With r²SCAN, we obtain for CoLu$_{2}$Ge$_{2}$ [#12] a formation energy of -0.7 eV atom⁻¹.
Calculations on Ir$_{3}$Rh$_{2}$Ni [#15] with r²SCAN yield a formation energy of 0.0 eV atom⁻¹.